We ran r2SCAN+rVV10 on C₁₂H₈Cl₂CoN₄ (Fdd2, #43) and found that its effective density of states for holes at T = 300 K is 8e+20 cm⁻³, its spacing between the uppermost valence band and the next one of like spin is 0.00 eV and its energy offset to the valence-band maximum of the other spin channel is 0.22 eV.
We ran r2SCAN+U shifted to the HSE06 gap on Ag₂NiInF₇ weberite and found that its long-wavelength limit of the optical refractive index n∞ is 1.58, its electronic contribution to the dielectric constant is 2.51, its index of refraction at 589 nm is 1.60, its long-wavelength refractive-index anisotropy is 0.011, its optical birefringence at 589 nm is 0.011 and its Abbe value is 49.
We ran r2SCAN on LiMnSnS₄ (Imma, #74) and found that its net spin moment is 0.00 μ_B/atom.
When Y₂PtAgAl₄ (Amm2, #38) is calculated with r2SCAN, the average interband dielectric loss factor ε″ over the 800–2500 nm band is 26.
When Zr₄ZnO₂ (Cmcm, #63) is calculated with r2SCAN (remark: metallic, and in good metals electrons carry most of the heat), the B/G is 2.04, the longitudinal sound velocity vL is 6.14 km/s, the transverse wave speed cT is 3.34 km/s, the Debye-averaged speed of sound is 3.73 km/s, the Debye temp. is 446 K and the theoretical minimum κL is 1.2 W/(m K).
When Y2NiAs2 (P63/mmc) is calculated with r2SCAN, the L* value is 70, the a* value is 0.00, the CIE 1976 b* coordinate is 5 and the metric chroma C*ab is 5.
We ran r2SCAN+rVV10 on Cs₄UNp₃Se₈ (R3̄m, #166) and found that its minimum uranium–selenium bond distance d_min is 2.96 Å, its minimum neptunium–selenium bond distance d_min is 2.97 Å and its minimum cesium–selenium bond distance d_min is 3.59 Å.
We ran r2SCAN+rVV10 on Nb2VTe4Se2 (P3m1) and found that its m(V) is 1.38 Bohr magnetons.